Calculated properties

At the PBEsol level, defect chalcopyrite zinc aluminum selenide (on the lattice of CdAl2Se4) shows a shear modulus (VRH average) of 22.35 GPa, a VRH-averaged elastic modulus E of 53.88 GPa, a C11 of 50.66 GPa, a C12 of 15.73 GPa and a C13 of 23.40 GPa.
At the PET-MAD-S 1.6 (machine-learned potential) level, TaNbMo2 (space group Fm-3m) (on the lattice of TaWMo2) shows a bulk modulus B of 178 GPa.